{"compound": "PNCl₂ (phosphonitrile chloride)", "space_group": "P3₁21, #152", "method": "r2SCAN+D4", "ΔEf [eV per atom]": -0.74, "experiment": "P4N4Cl8 (phase not stated): formation enthalpy = -259.2 kcal/mol (relative to white phosphorus)"}
{"compound": "Rb2AuTl", "space_group": "I4/mmm", "method": "r2SCAN", "ΔEf [eV per atom]": -0.02}
{"compound": "Ca₂MnH₆", "space_group": "Fm-3m, #225", "method": "r2SCAN", "ΔEf [eV per atom]": -0.52}
{"compound": "Ga4GeSiS4", "space_group": "P3m1", "method": "r2SCAN+D4", "ΔEf [eV per atom]": -0.59}
{"compound": "LiCu₂AlP₂", "space_group": "P-4m2, #115", "method": "r2SCAN", "ΔEf [eV per atom]": -0.39}
{"compound": "V₁₄OsSb", "space_group": "R-3m, #166", "method": "r2SCAN", "ΔEf [eV per atom]": -0.16}
{"compound": "PbTiO₃ (lead titanium oxide)", "space_group": "Cmcm, #63", "method": "HSE06", "ΔEf [eV per atom]": -2.22, "experiment": "PbTiO3 (distorted CaTiO3 type, P4mm): formation enthalpy = -286.5 kcal/mol (298 K)"}
{"compound": "wolframite-type magnesium wolframate", "method": "HSE06", "ΔEf [eV per atom]": -2.45, "experiment": "formation enthalpy = -1516 kJ/mol (298 K)"}
{"compound": "BaNb₂O₆ (barium metaniobate)", "space_group": "P4, #75", "method": "r2SCAN", "ΔEf [eV per atom]": -3.10}
{"compound": "MgPt₄Al₄", "space_group": "R-3m, #166", "method": "PBE", "ΔEf [eV per atom]": -0.91}
{"compound": "Hf₃TcNi₂Sb₃", "space_group": "P3m1, #156", "method": "r2SCAN", "ΔEf [eV per atom]": -0.56}
{"compound": "Ti₂Mo₃Si₃", "space_group": "I4/m, #87", "method": "r2SCAN+rVV10", "ΔEf [eV per atom]": -0.64}
{"compound": "CaNbO₃(OH)", "space_group": "Cm, #8", "method": "r2SCAN", "ΔEf [eV per atom]": -2.70}
{"compound": "RaPt₂O₄", "space_group": "Pnma, #62", "method": "r2SCAN", "ΔEf [eV per atom]": -1.30}
{"compound": "BaAuSnBi", "space_group": "Cmcm, #63", "method": "r2SCAN", "ΔEf [eV per atom]": -0.67}
{"compound": "SnO (tin(II) oxide)", "space_group": "Iba2, #45", "method": "r2SCAN+rVV10", "ΔEf [eV per atom]": -1.40, "experiment": "SnO (tetragonal, P4/nmm): formation enthalpy = -286 kJ/mol"}
{"compound": "BeAl₂Te₄", "space_group": "I-4, #82", "method": "r2SCAN+rVV10", "ΔEf [eV per atom]": -0.51}
{"compound": "Cd(OH)Br (cadmium hydroxide bromide)", "space_group": "P2₁/c, #14", "method": "r2SCAN+rVV10", "ΔEf [eV per atom]": -1.17}
{"compound": "TlInSe₂ (thallium indium selenide)", "space_group": "R3m, #160", "method": "r2SCAN+rVV10", "ΔEf [eV per atom]": -0.65}
{"compound": "Sc₂AlO₃(BO₃)", "space_group": "P2₁/m, #11", "method": "r2SCAN", "ΔEf [eV per atom]": -3.38}
{"compound": "Na₂TiSe₂S", "space_group": "Pmmn, #59", "method": "r2SCAN+rVV10", "ΔEf [eV per atom]": -1.40}
{"compound": "NaCa₂Cu₆Ge₆", "space_group": "I4/mmm, #139", "method": "PBEsol", "ΔEf [eV per atom]": -0.29}
{"compound": "Cs2PdI4", "space_group": "P4/mmm", "method": "r2SCAN+rVV10", "ΔEf [eV per atom]": -1.11}
{"compound": "Li2BeB", "space_group": "P21/m", "method": "r2SCAN", "ΔEf [eV per atom]": -0.09}